Computed values

Formula  System  Functional  Remark  Partial charge of the attacked tin from Bader analysis [e]  Bader charge on the leaving O atom [e]  Partial charge (Bader) on the molecule's F [e]  QTAIM charge of the transferred H atom [e]
ZnSnO₃ (amorphous)  reaction Sn-O + HF → Sn-F + H-O of one molecule with one Sn-O bond, at one 2 Å bond picked for a low transition state, with the attacked Sn bonded to 5 O, and the leaving O to 2 Sn and 1 Zn at angles of 126° and 132° to the bond, in the product  r2SCAN+rVV10  a learned potential made the glass; the molecule falls apart with no barrier; the attacked bond doesn't fully break  2.56  -1.29  -0.80  0.64